When PbCl4 in I-42m, no. 121 (at 1.5 GPa) is calculated with HSE06+D3, the theoretical min. direct gap is 3.094 eV. We ran DFT (LDA) on B1 NaCl and found that its theoretical min. direct gap is 5.186 eV. When it is measured, the band gap is 8.5 eV (NaCl type). We ran DFT (r2SCAN) on Hf2ZrTiO8 in Cmm2, no. 35 (-2.4% biaxial strain in the (001) plane) and found that its theoretical min. direct gap is 3.080 eV. When Ba4SbICl4 in Cm, no. 8 is calculated with hybrid DFT (HSE06), the theoretical min. direct gap is 2.287 eV.